Computed values

According to r2SCAN on r2SCAN+rVV10 geometries, a surface Pt atom (bonded to 9 Pt, and to 2 C of the adsorbate; 0.2 Å above the adsorbate-free surface's top heavy atom; one of 2 alike) beside the adsorbed product of the step RuCp2 → Ru(C5H5)* + C5H5* on bare Pt(111) surface (coverage 0.94 per nm²) (remark: the program warned about the relaxation's electronic state; the product may have lower forms) has an initial-state Bader charge of Pt (no core hole) of 0.05 e and a Bader charge on Pt in the core-hole state, including the charge of the hole of 0.09 e.
According to r²SCAN, substitutional Pt on the Ti site at the maximum of the generalized stacking fault energy (GSFE) curve for 1/2[1-10] slip on the (110) plane in titanium(III) nitride (Fm-3m, cubic) has a net atomic charge of Pt from Bader analysis, site nearest the fault plane of 0.15 e, a shortest interatomic distance from Pt at the site adjacent to the fault plane (closest site) of 1.968 Å, a Bader charge on Pt in the bulk-like region far from the fault of 0.17 e, a shortest interatomic distance to Pt at a site far from the fault of 2.013 Å and a relaxation volume far from the fault of 7.6 Å^3.
At the r2SCAN+rVV10 level, one Pt adatom on free-standing monolayer 1H-MoS2 with three vacant S columns around one ring (where it lands) shows an atoms-in-molecules (AIM) charge on Pt of -0.58 e, a Pt magnetic moment (Hirshfeld) of 0.27 μB, a N↑ − N↓ of 2 μB and a shortest Pt-Mo distance of 2.52 Å.
According to r2SCAN+rVV10, lone Pt adatom on a suspended h-BN sheet, one layer thick, with one SW defect (where it lands from below) (remark: the atom heals the defect) has an atoms-in-molecules (AIM) charge on Pt of -0.10 e, a Pt magnetic moment (Hirshfeld) of 0.00 μB, a N↑ − N↓ of 0 μB and a shortest Pt-N distance of 2.00 Å.